Calculated properties

Calculations on CuMgNi2O4 (I4/mcm) with r2SCAN+U yield a modulus of elasticity in shear of 98 GPa and a tensile modulus of 251 GPa.
Calculations on Li2YFe3Te6 (P-31m, No. 162) with r²SCAN yield an average volume per atom of 24.8 Å³/atom.
Calculations on Pd6Si (Cmcm, No. 63) with PBEsol+DMFT at 600 K with a fixed double counting yield a magnetic-ion character at the poorer band edge in DMFT, set to 0 if gapless or if a wide band determines the gap of 0.00 %.
With r2SCAN+rVV10, we obtain for Sc2SiTe5 (P2/m, No. 10) a computed minimum direct energy gap of 0.25 eV.
Calculations on ZrMoGa3 (C2/m, No. 12) with r²SCAN yield a ΔE_f of -0.42 eV per atom.
With r²SCAN, we obtain for TiGe3 (Pmma, No. 51) a ΔE_f of -0.25 eV per atom.
With r²SCAN, we obtain for FePd2ZnP (P4/nmm) a net magnetic moment μ of 0.00 μB/atom.
Calculations on SrMgGe (Pnma, No. 62) with r²SCAN yield a computed energy gap of 0.31 eV.
Calculations on h-Fe3O4 (Cmcm, No. 63) with r2SCAN+U yield a B_0 of 197 GPa. When Fe3O4 (magnetite, spinel, Fd-3m) is measured, the bulk modulus is 187 GPa (298 K, isothermal, K' fixed at 4, high-pressure X-ray diffraction).
With r²SCAN, we obtain for YAl3N4 (I-42m, No. 121) a ΔE_f of -1.48 eV per atom.
With r2SCAN+U, we obtain for Au5VO4 (I-4m2, No. 119) a net magnetic moment μ of 0.18 μB/atom.
With r2SCAN+rVV10, we obtain for Al3NTe3 (P63/m, No. 176) a net magnetic moment μ of 0.00 μB/atom.
Calculations on MnFeCo2 (P4/mmm, No. 123) with r²SCAN yield a largest site-resolved magnetic moment of 3.12 μB, a saturation magnetisation μ_0M_s of 2.30 T, an absolute spin polarisation at the Fermi level of 46 % and a ferromagnetic stabilization energy relative to the lowest competing magnetic order of 191 meV per magnetic atom.
With PBEsol+DMFT at 600 K with a fixed double counting, we obtain for HfCrAs (P-62m, No. 189) (double counting: fixed, bands: pbesol, kelvin: 600) a magnetic-ion character at the poorer band edge in DMFT, set to 0 if gapless or if a wide band determines the gap of 0.00 %.
Calculations on In2B3 (C2/m, No. 12) with r²SCAN yield a density of 5.47 g cm⁻³, a cohesive energy of the solid of 4.64 eV per atom and a DOS at the Fermi level of 0.15 per eV per atom.
Calculations on Fe4Al2GeSi (P4/mmm, No. 123) with r²SCAN yield a density of 7.13 g cm⁻³, an energy relative to the most stable decomposition products of 124 meV atom⁻¹, a cohesive energy of the solid of 4.40 eV per atom and a DOS at the Fermi level of 0.66 per eV per atom.
With r²SCAN, we obtain for Mo3GaC2 (Pmc21, No. 26) an average volume per atom of 12.5 Å³/atom.
Calculations on V2O5 (P4/n, No. 85) with HSE06 yield a computed energy gap of 2.42 eV. In the lab, V2O5 (Pmmn) shows a band gap of 2.34 eV.
Calculations on AlSnF7 (Imma, No. 74) with r²SCAN yield a density of 3.63 g cm⁻³, an energy relative to the most stable decomposition products of 22 meV atom⁻¹ and a cohesive energy of the solid of 4.60 eV per atom.
With r²SCAN, we obtain for BaIr5B3 (C2/c, No. 15) an average volume per atom of 15.6 Å³/atom.
With r²SCAN, we obtain for CaC2As2 (R3m, No. 160) a density of 3.70 g cm⁻³, an energy relative to the most stable decomposition products of 162 meV atom⁻¹, a cohesive energy of the solid of 4.98 eV per atom and a DOS at the Fermi level of 0.13 per eV per atom.
Calculations on Mo2S5 (P3m1, No. 156) with r2SCAN+rVV10 yield a computed energy gap of 1.02 eV.
With r²SCAN, we obtain for Sc3In2N5 (P-3m1, No. 164) a net magnetic moment μ of 0.00 μB/atom.
With r²SCAN, we obtain for Co2NiB2 (Pnnm, No. 58) a largest site-resolved magnetic moment of 1.18 μB, a saturation magnetisation μ_0M_s of 0.00 T, an absolute spin polarisation at the Fermi level of 0.00 % and a ferromagnetic stabilization energy relative to the lowest competing magnetic order of -12 meV per magnetic atom.